Simulation summary

amorphous Sb26Ge12S49Se13 by r2SCAN with HSE06's shift (remark: a learned potential made the glass) -> refractive index n at λ = 1550 nm 2.577
amorphous lead tellurium oxide (Pb0.5Te0.5O1.5) by r2SCAN with HSE06's shift (remark: a learned potential made the glass) -> calculated Tauc bandgap Eg 3.44 eV, refractive index n at λ = 633 nm 2.211
amorphous zirconium titanium niobium oxide (Zr0.5Ti0.39Nb0.11O2.055) by r2SCAN+rVV10 (remark: a learned potential made the glass) -> dens. 4.799 g/cc, E 121 GPa, average cation CN 6.20, average bond distance 2.052 Å, ΔE_form -3.42 eV atom⁻¹
amorphous Sb-Te-Si-As (31 at.% Te, 19 at.% Si and 13 at.% As, balance Sb) by r2SCAN with HSE06's shift (remark: a learned potential made the glass) -> refractive index n at λ = 1550 nm 4.853
amorphous lanthanum silicon tantalum oxide (La0.5Si0.43Ta0.07O1.785) by r2SCAN meta-GGA (remark: a learned potential made the glass) -> energy of formation per atom -3.362 eV atom⁻¹
amorphous Si94Al6 oxide by r2SCAN meta-GGA (remark: a learned potential made the glass) -> static dielectric constant ε0 3.98
amorphous S-Si-Ag (27 at.% Si and 14 at.% Ag, balance S) by r2SCAN+rVV10 (remark: a learned potential made the glass) -> dens. 3.012 g/cc, E 30.7 GPa, mean coordination 3.17, average bond distance 2.303 Å, ΔE_form -0.501 eV atom⁻¹
amorphous S-Si-Ge (20 at.% Si and 13 at.% Ge, balance S) by a learned potential -> dens. 1.841 g/cc, atomic number density ρ0 30.34 atoms/nm³, mean coordination number ⟨r⟩ 2.678
amorphous bismuth lead oxide (Bi0.66Pb0.34O1.33) by r2SCAN with HSE06's shift (remark: a learned potential made the glass) -> calculated Tauc bandgap Eg 2.83 eV, refractive index n at λ = 633 nm 2.329
amorphous Fe-P-Nb (17 at.% P and 12 at.% Nb, balance Fe) by r2SCAN meta-GGA (remark: a learned potential made the glass) -> dens. 7.382 g/cc, mean coordination 12.4, average bond distance 2.619 Å, ΔE_form -0.114 eV atom⁻¹
amorphous tantalum titanium oxide (Ta0.55Ti0.45O2.275) by r2SCAN with HSE06's shift (remark: a learned potential made the glass) -> calculated Tauc bandgap Eg 4.23 eV, refractive index n at λ = 633 nm 2.253
amorphous aluminum silicon germanium oxide (Al0.61Si0.22Ge0.17O1.695) by r2SCAN meta-GGA (remark: a learned potential made the glass) -> static dielectric constant ε0 6.70
amorphous Zn57Ge23W20 oxide by r2SCAN+rVV10 (remark: a learned potential made the glass) -> dens. 5.767 g/cc, E 73.7 GPa, average cation CN 4.61, average bond distance 1.916 Å, ΔE_form -1.84 eV atom⁻¹
amorphous SiBON (33.1 at.% Si, 3.7 at.% B, 46.1 at.% O and 17.1 at.% N) by r2SCAN+rVV10 (remark: a learned potential made the glass) -> dens. 2.406 g/cc, E 94.2 GPa, average cation CN 3.86, average bond distance 1.642 Å, ΔE_form -2.32 eV atom⁻¹
amorphous Co-Zr-Fe-B (15 at.% Zr, 14 at.% Fe and 6 at.% B, balance Co) by r2SCAN meta-GGA (remark: a learned potential made the glass) -> dens. 8.097 g/cc, mean coordination 12.2, average bond distance 2.592 Å, ΔE_form -0.0232 eV atom⁻¹
amorphous S-As-Se (31 at.% As and 26 at.% Se, balance S) by r2SCAN with HSE06's shift (remark: a learned potential made the glass; this method failed a lab check: Tauc gap, between like materials) -> calculated Tauc bandgap Eg 1.87 eV